Sm11Y5O24 (P1, #1) by r²SCAN => depth of the hole polaron level 1.71 eV, energy gain upon hole self-trapping 0.574 eV
scheelite-type CaWO4 by r²SCAN => depth of the hole polaron level 1.65 eV, energy gain upon hole self-trapping 0.45 eV, O-site self-trapped hole (STH) level above the valence band edge 1.65 eV